First-principles data

Task: estimate the B2GP-PLYP-D3(BJ)//ωB97X-D3(BJ) result for the gas-phase dissociative ionization e⁻ + MoCp(CO)2(NO) → MoCp(CO)(NO) + CO⁺ + 2 e⁻ (remark: not checked against measurements).
Answer: minimum energy thermochemically required for the reaction at 0 K 16.34 eV

Q: What does B2GP-PLYP-D3(BJ)//ωB97X-D3(BJ) give for the gas-phase dissociative ionization e⁻ + Zr(vinyl)Cl3 → Zr(vinyl)Cl2⁺ + Cl + 2 e⁻ (remark: not checked against measurements)?
A: The minimum energy thermochemically required for the reaction at 0 K is 11.96 eV.

Task: estimate the r2SCAN-D4//ωB97X-D3(BJ) result for F⁻ formation from gaseous CHFClI by electron-induced ion-pair dissociation, leaving CHClI⁺ (remark: not checked against measurements).
Answer: minimum energy thermochemically required for the reaction at 0 K 9.16 eV

Q: What does B2GP-PLYP-D3(BJ)//ωB97X-D3(BJ) give for the gas-phase ion-pair formation e⁻ + Et2S → CH3CHSCH2CH3⁺ + H⁻ + e⁻ (parent molecule: diethyl sulfide) (remark: not checked against measurements)?
A: The minimum energy thermochemically required for the reaction at 0 K is 9.59 eV.

Task: estimate the B2GP-PLYP-D3(BJ)//ωB97X-D3(BJ) result for dissociative ionization of gaseous SiBrI2 into SiI2 + Br⁺ + 2 e⁻ by electron impact (remark: not checked against measurements).
Answer: minimum energy thermochemically required for the reaction at 0 K 13.98 eV

Task: estimate the PBE0-D3(BJ)//ωB97X-D3(BJ) result for the gas-phase dissociative electron attachment e⁻ + SeMe(iPr) → SeMe + iPr⁻ (remark: not checked against measurements).
Answer: minimum energy thermochemically required for the reaction at 0 K 2.83 eV

Task: estimate the PBE0-D3(BJ)//ωB97X-D3(BJ) result for the gas-phase dissociative electron attachment e⁻ + SiMe2(NCO) → SiMe(NCO) + CH3⁻ (remark: not checked against measurements).
Answer: minimum energy thermochemically required for the reaction at 0 K 2.63 eV

Task: estimate the B2GP-PLYP-D3(BJ)//ωB97X-D3(BJ) result for dissociative electron attachment to gas-phase GaFBr yielding F⁻ and GaBr (remark: not checked against measurements).
Answer: minimum energy thermochemically required for the reaction at 0 K -0.21 eV

Q: What does B2GP-PLYP-D3(BJ)//ωB97X-D3(BJ) give for the capture of a free electron by vapor-phase VO(OH)3 with dissociation to VO(OH)2⁻ + OH (remark: not checked against measurements)?
A: The minimum energy thermochemically required for the reaction at 0 K is 3.37 eV.

Q: What does r2SCAN-D4//ωB97X-D3(BJ) give for Cl⁻ formation from gaseous PCl3 by electron-induced ion-pair dissociation, leaving PCl2⁺ (remark: not checked against measurements)?
A: The minimum energy thermochemically required for the reaction at 0 K is 8.35 eV.

Task: estimate the B2GP-PLYP-D3(BJ)//ωB97X-D3(BJ) result for gas-phase dissociative attachment (e + Si(NH2)3 → NH2⁻ + Si(NH2)2) (remark: not checked against measurements).
Answer: minimum energy thermochemically required for the reaction at 0 K 1.76 eV

Q: What does B2GP-PLYP-D3(BJ)//ωB97X-D3(BJ) give for the gas-phase dissociative ionization e⁻ + W(CO)4(NCMe) → W(CO)3(NCMe)⁺ + CO + 2 e⁻ (NCMe: acetonitrile) (remark: not checked against measurements)?
A: The minimum energy thermochemically required for the reaction at 0 K is 9.03 eV.

Task: estimate the ωB97M-V//ωB97X-D3(BJ) result for the gas-phase dissociative ionization e⁻ + Bi(NMe2) → Bi + NMe2⁺ + 2 e⁻ (remark: not checked against measurements; a ground state's spin is unsure; the ion is taken intact, though it has a lower isomer).
Answer: minimum energy thermochemically required for the reaction at 0 K 10.38 eV

Task: estimate the PBE0-D3(BJ)//ωB97X-D3(BJ) result for dissociative electron attachment to gas-phase P(CF3) giving P⁻ + CF3 (remark: not checked against measurements).
Answer: minimum energy thermochemically required for the reaction at 0 K 1.84 eV

Q: What does PBE0-D3(BJ)//ωB97X-D3(BJ) give for the gas-phase dissociative electron attachment e⁻ + i-C3F7 → C3F6 + F⁻ (parent molecule: heptafluoroisopropyl radical) (remark: not checked against measurements)?
A: The minimum energy thermochemically required for the reaction at 0 K is -0.34 eV.

Task: estimate the CCSD(T)//ωB97X-D3(BJ) result for the gas-phase dissociative electron attachment e⁻ + InH2(NHMe) → InH2 + NHMe⁻ (remark: not checked against measurements).
Answer: minimum energy thermochemically required for the reaction at 0 K 2.60 eV

Q: What does r2SCAN-D4//ωB97X-D3(BJ) give for the gas-phase dissociative electron attachment e⁻ + Hf(MeCp)Me(OMe) → Hf(MeCp)Me⁻ + OCH3 (remark: not checked against measurements)?
A: The minimum energy thermochemically required for the reaction at 0 K is 4.76 eV.

Task: estimate the PBE0-D3(BJ)//ωB97X-D3(BJ) result for the gas-phase dissociative ionization e⁻ + RhMeF → RhMe⁺ + F + 2 e⁻ (remark: not checked against measurements).
Answer: minimum energy thermochemically required for the reaction at 0 K 11.62 eV

Task: estimate the PBE0-D3(BJ)//ωB97X-D3(BJ) result for the gas-phase dissociative electron attachment e⁻ + InMe2(vinyl) → InMe(vinyl)⁻ + CH3 (remark: not checked against measurements).
Answer: minimum energy thermochemically required for the reaction at 0 K 1.31 eV

Q: What does ωB97M-V//ωB97X-D3(BJ) give for the gas-phase ion-pair formation e⁻ + InMe3 → InMe2⁺ + CH3⁻ + e⁻ (remark: not checked against measurements)?
A: The minimum energy thermochemically required for the reaction at 0 K is 8.50 eV.

Q: What does ωB97M-V//ωB97X-D3(BJ) give for the gas-phase ion-pair formation e⁻ + SnH3(OMe) → SnH3⁻ + OCH3⁺ (rearranged) + e⁻ (remark: not checked against measurements)?
A: The minimum energy thermochemically required for the reaction at 0 K is 8.53 eV.

Q: What does r2SCAN-D4//ωB97X-D3(BJ) give for the gas-phase dissociative electron attachment e⁻ + ZnEt(NMe2) → ZnEt⁻ + NMe2 (remark: not checked against measurements)?
A: The minimum energy thermochemically required for the reaction at 0 K is 2.00 eV.

Q: What does ωB97M-V//ωB97X-D3(BJ) give for the gas-phase dissociative electron attachment e⁻ + Si(nPr)F3 → SiF3 + nPr⁻ (remark: not checked against measurements)?
A: The minimum energy thermochemically required for the reaction at 0 K is 4.34 eV.

Task: estimate the CCSD(T)//ωB97X-D3(BJ) result for the gas-phase dipolar dissociation e⁻ + FeI2(CO) → FeI2⁻ + CO⁺ + e⁻ (remark: not checked against measurements).
Answer: minimum energy thermochemically required for the reaction at 0 K 12.30 eV